Simulation summary

Fe3Co intermetallic in Pmma, Ni(Co) defect, 25% Ni substitution by DFT (PBEsol) (remark: doubtful) → electronic density of states near the Fermi level (within about 0.4 eV) 0.861 states/eV per atom
Sn2SSe3 in Cm, freestanding sheet, 3-layer-thick film by DFT-LDA (remark: doubtful) → conduction band minimum below the vacuum level 5.48 eV
Bi2O2S (bismuth oxysulphide) in I4/mmm, (101) slab, 7.3 Å thick by PBE+D3(BJ) (remark: doubtful: it includes the strain energy of another functional's geometry) → γ_surf 0.63 J m⁻²
Ge2STe in Cm, neutral Va(S) defect, 36-atom simulation cell by DFT-LDA → average outward relaxation of the first-neighbor shell around the defect -0.088 Å, maximum host-atom displacement 0.332 Å
HfTi in Cm, (010) surface, 9.2 Å film by DFT (PBEsol) → vacuum work function 3.29 eV
CoNiSi4 (cobalt nickel silicide) in P4/mmm, neutral Co(Ni) defect, 24-atom simulation cell by DFT (PBE) → average outward relaxation of the first-neighbor shell around the defect -0.027 Å, maximum host-atom displacement 0.027 Å
MoSi4C5 in R3m, neutral Va(C) defect (site 4 of 5), 40-atom simulation cell by DFT (PBEsol) → average outward relaxation of the first-neighbor shell around the defect 0.047 Å, maximum host-atom displacement 0.053 Å
LaIrSi-type PtBaAs by DFT (PBEsol) → lattice parameter a 6.719 Å; vs lab value: a = 6.716 Å (SrSi2-type derivative)
Si2GeSn in P-6m2 by r2SCAN meta-GGA (remark: doubtful) → electronic density of states near the Fermi level (within about 0.4 eV) 0.100 states/eV per atom
Sr2CuO2I2 in I4/mmm, sheet, 1 layer by PBE+D3(BJ) → cleaving energy 0.33 J m⁻²
GeSi5N8 in Pm, neutral Va(N) defect (site 2 of 8), supercell size: 28 atoms, reference: pure elements by PET-OMat-S+D3(BJ) (machine-learned potential) → formation enthalpy 4.11 eV
W2Se3Te in C2/m, freestanding sheet, 2-layer-thick film by LAK → theoretical bandgap energy 1.39 eV